DFT results

Task: estimate the PBE+D3(BJ) result for Al$_{3}$GaN$_{4}$ (space group P6$_{3}$mc, hexagonal) (remark: doubtful: it includes the strain energy of another functional's geometry).
Answer: alloy formation enthalpy from the P63mc parent compounds GaN and AlN 1.319 meV atom⁻¹

Task: estimate the PBE+D3(BJ) result for ZrPtS$_{2}$Se$_{2}$ (space group Pm, monoclinic).
Answer: G$_{VRH}$ 25.25 GPa, polycrystalline Young's modulus (Hill) 63.32 GPa and polycrystalline Poisson's ratio ν (Hill average) 0.254

Q: What does PBE+D3 give for the (0001) surface of ilmenite-type MgSiO$_{3}$ (9.2 Å film)?
A: The calculated band gap E$_{g}$ is 4.00 eV.
Experimentally, bulk MgSiO3 (enstatite, Pbca) has a band gap of 8.8 eV (300 K, normal-incidence specular reflectance).

Q: What does PBEsol give for Sc$_{2}$YInAl$_{2}$N$_{6}$ (space group P1, triclinic)?
A: The reciprocal of the direction-averaged inverse hole effective mass is 2.071 mₑ.

Q: What does r2SCAN give for the (010) surface of ZrTa2C3 (space group Immm) (9.1 Å film) (remark: doubtful: it includes the strain energy of another functional's geometry)?
A: The surface energy is 1.56 J/m2.

Task: estimate the PBEsol result for a neutral Pt antisite on the Co site in L10 CoPt (32-atom cell, Co-rich).
Answer: formation enthalpy 0.38 eV

Q: What does PBEsol give for a neutral In monovacancy in In$_{2}$AlP$_{2}$Sb (space group P$\bar{3}$m1, trigonal) (24-atom cell, from the pure elements)?
A: The formation enthalpy is 0.74 eV.

Q: What does r2SCAN give for a neutral Pt antisite on the Bi site in La$_{3}$Pt$_{3}$Bi$_{4}$ (space group I$\bar{4}$3d, cubic) (40-atom cell)?
A: The density of electronic states g(E) within roughly 0.4 eV on either side of the Fermi level is 0.718 states/eV per atom.

Q: What does r2SCAN give for the (010) surface of TiMo$_{2}$ (space group Fmmm, orthorhombic) (9.1 Å film) (remark: doubtful: it includes the strain energy of another functional's geometry)?
A: The surface energy is 2.56 J/m2.

Task: estimate the PBE result for a substitutional Mg impurity at the Ga site (next to 1 As and 3 Sb) in Ga$_{3}$AsSb$_{2}$ (space group P3m1, trigonal) (1 in 12).
Answer: density of electronic states g(E) within roughly 0.4 eV on either side of the Fermi level 0.141 states/eV per atom

Q: What does PBEsol give for the (110) surface of TaRu$_{2}$Al (space group P4/mmm, tetragonal) (8.8 Å film)?
A: The calculated band gap E$_{g}$ is 0.00 eV.

Task: estimate the MACE-MPA-0 (machine-learned potential) result for Ca$_{4}$SnPbO$_{8}$ (space group P2/m, monoclinic).
Answer: bulk modulus B 112 GPa